DFT results

At the r2SCAN+rVV10 level, Hf2Te3 (P63/mmc) shows a plasma frequency ωp along b of 1.92 eV, a c-axis plasma frequency of 0.18 eV and an intraband plasma frequency maximised over crystal directions of 1.92 eV.